Simulation summary

Compound  Symmetry  Case  Theory  Remark  Result
additional sodium atom in the amorphous Y2O3 matrix  -  total charge +1, EF halfway between the band edges, sample mean over cells with the metal at each cell's lowest-energy site  PBEsol on r2SCAN geometries  not checked against measurements; a learned potential made the glass; the glass settled further in some cells  formation energy with μ_Na = E(bulk Na) -1.47 eV; insertion energy relative to an isolated Na atom -2.63 eV
dititanium nitride  P4_2/mnm, tetragonal  Pt at an interstitial site  optB86b-vdW on r2SCAN geometries  not checked against measurements  heat of solution of Pt from bulk platinum 3.47 eV